Simulation summary

cubic ZrCaO3, relaxed from Cmmm; MACE-MPA-0+D3(BJ) (machine-learned potential); ΔE_f -3.3 eV/atom; vs observed: ZrCaO3 (perovskite, Pnma): formation enthalpy -1766.9 kJ/mol (298.15 K)
cubic PbTiBa2O6 [Fm-3m]; GGA-PBEsol; ΔE_f -2.5 eV/atom
wurtzite ZnS, starting prototype: wurtzite; LDA (remark: doubtful: it includes the strain energy of another functional's geometry); ΔE_f -0.9 eV/atom; vs observed: ZnS (phase not stated): formation enthalpy -205.3 kJ/mol, or -1.064 eV/atom (298 K)
In5GaN6 [Pmm2]; GGA-PBE; ΔE_f 0.1 eV/atom
tetragonal Hf2SrPbO6 [P4/mmm]; r²SCAN; ΔE_f -3.3 eV/atom
trigonal Hf3Si3C4Ge2 [P3m1]; PET-OMat-S (machine-learned potential) (remark: doubtful: it includes the strain energy of another functional's geometry); ΔE_f 0.0 eV/atom
GeZrN2 [R-3m]; GGA-PBE; ΔE_f -0.5 eV/atom
monoclinic ordered HfTa0.5Nb0.5C2 [C2/m]; PET-OMat-S (machine-learned potential); ΔE_f -0.8 eV/atom
tetragonal Al4NiCo2Ir [P4/mmm]; LDA (remark: doubtful: it includes the strain energy of another functional's geometry); ΔE_f -0.7 eV/atom
BaAl2ZrO6 [P4/mmm]; r²SCAN; ΔE_f -3.2 eV/atom
rhombohedral Sc4Y3N7 [R-3m], R-3m-type order, 43% pairs of dissimilar atoms; GGA-PBE; ΔE_f -1.8 eV/atom
trigonal WTa [P3m1]; GGA-PBE (remark: doubtful: it includes the strain energy of another functional's geometry); ΔE_f 0.3 eV/atom
tetragonal FeCo2Rb5O6 [I-42d]; PBE+U; ΔE_f -1.5 eV/atom
triclinic Al2ZnP2I2 [P1]; rVV10 (remark: doubtful: it includes the strain energy of another functional's geometry); ΔE_f -0.5 eV/atom
trigonal TaGeC2 [P3m1], P3m1-type order, 25% pairs of dissimilar atoms; MACE-MPA-0 (machine-learned potential); ΔE_f 0.2 eV/atom
hexagonal Ba5As3H [P6_3/mcm]; LDA (remark: doubtful: it includes the strain energy of another functional's geometry); ΔE_f -1.2 eV/atom
orthorhombic Mg5CdS6 [Cmm2]; rev-vdW-DF2; ΔE_f -1.1 eV/atom
trigonal TaSiC2 [P3m1], P3m1-type order, 38% pairs of dissimilar atoms; GGA-PBEsol; ΔE_f 0.1 eV/atom
tetragonal Hf3GeO8 [P-4m2]; GGA-PBE; ΔE_f -2.8 eV/atom
cubic AlN [Fm-3m]; GGA-PBEsol; ΔE_f -1.4 eV/atom; vs observed: AlN (P63mc): formation enthalpy -76.1 kcal/mol, or -1.65 eV/atom (298 K, dissociation pressure)
La2LuAlO6 [Pm]; GGA-PBEsol; ΔE_f -3.3 eV/atom
orthorhombic ordered Zr0.5Ti0.5O2 [Pmn2_1]; SevenNet-l3i5 (machine-learned potential); ΔE_f -3.1 eV/atom; vs observed: ZrTiO4 (Pbcn): formation enthalpy -2024.1 kJ/mol (298 K)
MgZnO2 [R3m]; SevenNet-l3i5 (machine-learned potential); ΔE_f -2.0 eV/atom
orthorhombic ordered GeS0.5Se0.5 [Pmmn]; GGA-PBEsol; ΔE_f -0.3 eV/atom